First-principles data

With r²SCAN, we obtain for Co3SnGeS2 (#166) a shear modulus μ of 65 GPa and a Young's modulus E of 165 GPa.
With r²SCAN, we obtain for sodium silanide (NaSiH3) (#8) a shear modulus μ of 5.7 GPa and a Young's modulus E of 15 GPa.
With PBE, we obtain for NdIr2B2 (#70) a shear modulus μ of 52 GPa and a Young's modulus E of 143 GPa.
With r2SCAN+rVV10, we obtain for cesium metavanadate (CsVO3) (#57) a shear modulus μ of 16 GPa and a Young's modulus E of 40 GPa.
With r²SCAN, we obtain for NbMoBe4C4 (#194) a shear modulus μ of 237 GPa and a Young's modulus E of 547 GPa.
With r²SCAN, we obtain for Mg2VPt3 (#123) a shear modulus μ of 81 GPa and a Young's modulus E of 207 GPa.
With r²SCAN, we obtain for Al2Si2O7 (#2) a shear modulus μ of 89.1 GPa and a Young's modulus E of 224 GPa.
With r²SCAN, we obtain for ScNiP (#187) a shear modulus μ of 70 GPa and a Young's modulus E of 181 GPa.